Crystal & Symmetry & Functional & Shortest bond length from P to its first coordination sphere [Å] & Maximum distance from P to its first-shell neighbors [Å] \\
\hline
NbP2 & C2/m & r2SCAN & 2.199 & 2.898 \\
Zn4AsPN6 & Cm & r2SCAN & 1.620 & 1.717 \\
SiP & C2/m & r2SCAN+D3(BJ) & 2.254 & 2.290 \\